Crystal; Case; Theory; Remark; Result
CH₃CH(CH₃)OH(a) → CH₃C(CH₃)OH(a) + H(a) on the Mo(110) surface with a preadsorbed oxygen density of 10.7 atoms/nm²; 1.12 nm² cell; optB88-vdW//rev-vdW-DF2; "the same calculation in rev-vdW-DF2 missed its lab check on clean surfaces' barriers; the layer has a lower arrangement that the search missed; any barrier to entering the layer is left out"; energy of the transition state relative to the gas-phase reactant 0.04 eV
an extra N atom in amorphous TiSi; in one cell, at the most stable site, with nearby atoms Si 1.86, Ti 2.00, Ti 2.09, Ti 2.14, Ti 2.17, Ti 2.45 Å away, without zero-point energy; DFT-r2SCAN; "not checked against measurements; a learned potential made the glass"; solution energy at the most stable site (per atom, from N2 gas) -2.04 eV
amorphous InGaZnO_x (In/Ga/Zn molar ratio 1/2/1); "O atom (bonded to 1 In and 2 Ga; 1.59 Å from the defect) at interstitial H (charge +1; as a hydroxyl; nearest metals Zn at 2.3 Å, In at 2.4 Å, Ga at 2.6 Å, In at 2.6 Å and Ga at 2.8 Å)"; DFT-r2SCAN; "not checked against measurements; a learned potential made the glass; without the cell's charged background, about 0.2 eV higher per unit of positive charge; with the core hole its sign may differ"; "initial-state O 1s binding-energy shift (relative to its element's mean in the defect-free film) -0.02 eV; initial-state O 1s binding-energy shift (relative to the same atom without the defect) 0.50 eV"
[GeF₂(H₂O)] + F⁻ = [GeF₃]⁻ + H₂O in water; -; ωB97M-V/SMD//B3LYP-D4 with no outer waters; "this method missed its lab check; the method's mean absolute error on like measurements is 9.3 log units"; "log10 of the binding constant at 25 °C 19.4; standard Gibbs energy of reaction at 25 °C -110.8 kJ/mol"
amorphous GeSe; one H2O molecule, at one cell's lowest site, centred 2.83 Å from the nearest atom of the undisturbed glass, closest contact H to Se 2.36 Å, at rest; r²SCAN+rVV10; a learned potential made the glass; "harmonic wavenumber of the guest with the glass held still (highest mode) 3750 cm-1; harmonic wavenumber of the guest with the glass held still (2nd highest mode) 3460 cm-1; harmonic wavenumber of the guest with the glass held still (3rd highest mode) 1570 cm-1; harmonic wavenumber of the guest with the glass held still (4th highest mode) 540 cm-1; harmonic wavenumber of the guest with the glass held still (5th highest mode) 390 cm-1; harmonic wavenumber of the guest with the glass held still (6th highest mode) 300 cm-1"
GaN(101̄0):OH,H (one OH per top Ga, one H per top N) + 1.0 HCl nm⁻²; 0.99 nm² cell; r²SCAN+rVV10; "a rebuilt layer, which a real surface needn't reach; from a provisional projection"; "mean Cl-Ga ICOHP (added Cl bonded to 1 Ga) -6.66 eV; mean Cl-Ga bond order ICOBI (added Cl bonded to 1 Ga) 0.82"
surface-fluorinated (1̄11)-oriented monoclinic HfO₂ (fluorine areal density 18.3 nm⁻²); "C atom (bonded to O and 2 C; one of 2 alike) of intact adsorbed acetylacetone (enol), coverage 0.76 per nm²"; HSE06 ΔSCF on r²SCAN+rVV10 geometries; "not checked against measurements; the surface is metastable, as it has a lower form; a bond of the surface opens"; core-level C 1s binding-energy shift (relative to C bonded to O and 2 C in gaseous Hacac, C-O 1.25 Å, C-C 1.43 to 1.50 Å) 2.05 eV
Co(0001) (clean surface); C atom (bonded to H and 2 C, and to 2 Co of the surface) of intact adsorbed benzotriazole, coverage 1.19 per nm²; PBEsol ΔSCF on r²SCAN+rVV10 geometries; its lab check passed, but had no case like this; core-level C 1s binding energy (from the Fermi level, calibrated to one measured line) 284.95 eV
NH₂/NH-terminated amorphous Si₃N₄ (4.3 NH₂/nm², 4.3 NH/nm²); "band of the rock of CH3 bonded to N (the 2nd highest in wavenumber of 4 such; one mode per cell) at the reacting site after the step N-H* + Hf(NMe2)4 → N-Hf(NMe2)3* + HNMe2, 1.2 nm² cell"; DFT-PBEsol; "not checked against measurements; one small patch, and a learned potential made the glass; the product may have lower forms; rough, from few k-points"; infrared intensity (per cell, summed over both in-plane directions) 6.1 km/mol
cadmium-doped γ-InSe, R3m, with Cd substituting for 6.25% of the In atoms (1.1×10²¹ /cm³); bulk layered crystal, periodic array of neutral dopants, site beside 3 Se and 1 In (in its layer's lower half, along z), at the undoped r2SCAN+rVV10 lattice, site symmetry 3m, no spin-orbit coupling; TASK on r²SCAN+rVV10 geometries; "the same calculation in HSE06 missed its lab check; another form is close in energy, and other methods may prefer it"; "optical effective mass along c (undoped host with as many holes in rigid bands) 0.356 m_e; optical effective mass perpendicular to c (undoped host with as many holes in rigid bands) 1.32 m_e"
a-InGaO (In:Ga = 3:1); "In atom (bonded to 4 O; to 5 O without the defect; 4.00 Å from the defect) at interstitial H (charge -1; as a hydroxyl; nearest metals In at 2.6 Å, In at 2.6 Å, In at 2.9 Å, In at 3.2 Å and In at 3.5 Å)"; DFT-r2SCAN; "such values missed their lab check, which had only other elements; a learned potential made the glass; metals trap two of the electrons, and in HSE06 such forms are almost never as stable as charge +1; the sign means little, as η is near 1"; "quadrupole coupling C_Q of ¹¹⁵In 283 MHz; field-gradient asymmetry η 0.93"
CH₃OH(ads) → CH₃O(ads) + H(ads) on Me-amd-precovered (2.5 nm⁻²) Ir(111); 1.61 nm² cell, Me-amd: N,N'-dimethylacetamidinate; harmonic transition-state theory on optB88-vdW//rev-vdW-DF2; the same calculation in rev-vdW-DF2 missed its lab check on clean surfaces' barriers; "log10 of the forward rate constant in s⁻¹ (200 °C) 5.4; log10 of the forward rate constant in s⁻¹ (300 °C) 6.4; log10 of the forward rate constant in s⁻¹ (400 °C) 7.2; log10 of the backward rate constant in s⁻¹ (300 °C, per site at unit coverages) 8.5"